Formula; Symmetry; System; Theory; Remark; Formation energy E_f [eV]
In2Ga3P4As; Cm; neutral P vacancy (next to 2 Ga and 2 In), 30-atom cell, from the pure elements; DFT-PBEsol; -; 2.78
Hf6Zr2N; Fm-3m; neutral Hf vacancy, 36-atom cell, from the pure elements; hybrid DFT (HSE06); doubtful: it includes the strain energy of another functional's geometry; 2.80
RbLiTe; #129; neutral Te-site vacancy, 48-atom cell, from the pure elements; MACE-MPA-0 (machine-learned potential); -; 3.64
Pd4Zn2SnGe; P4/mmm; neutral Pd vacancy, 32-atom cell, from the pure elements; r2SCAN+D3(BJ); doubtful: it includes the strain energy of another functional's geometry; 1.18
ordered In0.8Al0.2As0.8Sb0.2; #119; neutral In-on-As antisite (next to 4 In), 30-atom cell, from the pure elements; SevenNet-0 (machine-learned potential); -; 1.23
ordered Cd0.4Hg0.2Zn0.4S; #8; neutral Hg-on-Zn antisite (site 2 of 2), 30-atom cell, from the pure elements; hybrid DFT (HSE06); doubtful: it includes the strain energy of another functional's geometry; 1.50
Ni3Cu; #12; neutral Ni-site vacancy (next to 4 Cu and 8 Ni), 36-atom cell, Cu-rich; DFT-PBEsol; -; 1.53
Nb3W3Mo; Cm; neutral Mo-on-Nb antisite (site 2 of 3), 28-atom cell, from the pure elements; PET-OMAD-S (machine-learned potential); -; -0.11
ordered VTa0.5Nb0.5O4; #71; neutral Ta-on-vanadium antisite, 36-atom cell, from the pure elements; DFT (r2SCAN); doubtful: the run may have ended in a false, metastable or unconverged electronic or spin state; -1.16
ordered Hf0.75Zr0.25S1.25Te0.75; #6; neutral S-site vacancy (site 3 of 5), 24-atom cell, from the pure elements; r2SCAN+D3(BJ); -; 4.72
ordered AlP0.75As0.125Sb0.125; #38; neutral As-on-P antisite (site 3 of 3), 32-atom cell, from the pure elements; PET-OMat-S+D3(BJ) (machine-learned potential); -; 0.29
ordered Cd0.25Hg0.75Se0.25Te0.75; #38; neutral Hg-on-Se antisite, 32-atom cell, from the pure elements; hybrid DFT (HSE06); doubtful: it includes the strain energy of another functional's geometry; 1.94
SrZnBiSb; #12; neutral Sr-site vacancy, 32-atom cell, from the pure elements; r2SCAN+SOC; doubtful: it includes the strain energy of another functional's geometry; 2.85
copper aluminum ditelluride; -; neutral Cu-site vacancy in a sheet, 36-atom cell, from the pure elements; DFT-PBEsol; -; 0.26
BaThP2O8; #15; neutral O-site vacancy (site 2 of 4), 48-atom cell, from the pure elements; hybrid DFT (HSE06); doubtful: it includes the strain energy of another functional's geometry; 4.93
Ga6PAs4Sb; Pmm2; neutral Sb-on-Ga antisite (site 3 of 6), 24-atom cell, from the pure elements; PET-OMAD-S (machine-learned potential); -; 1.91